DFT results

Calculations on a free-standing (-111) film of 5 cation layers cut from monoclinic (P21/c) ZrO2 (with 3 NH3 taken up on each face per 44 Å² cell) with one-shot HSE06 on r²SCAN+rVV10 orbitals and geometries (remark: not checked against measurements; sensitive to the arrangement of H) yield a ΔIP vs. bare film (bulk VBM reference, mean of both surfaces) of -2.54 eV.
With one-shot HSE06 on r²SCAN+rVV10 orbitals and geometries, we obtain for a Pca2_1 HfO₂ (010) slab in vacuum (6 cation layers) (polar axis ∥ c, double-sided NH₃ adsorption at 2 per 26 Å² per face) (remark: not checked against measurements; sensitive to the arrangement of H) a ΔIP vs. bare film (bulk VBM reference, mean of both surfaces) of -2.56 eV.
Calculations on a slab model of the monoclinic Hf₀.₅Zr₀.₅O₂ (111) surface (P21/c, free-standing, 5 cation layers) (Hf planes alternating with Zr planes, H₂O coverage: 5 per 49 Å² cell on each face) with one-shot HSE06 on r²SCAN+rVV10 orbitals and geometries (remark: not checked against measurements; some molecules are loosely bound and turn easily; sensitive to the arrangement of H) yield a ΔIP vs. bare film (bulk VBM reference, mean of both surfaces) of -1.85 eV.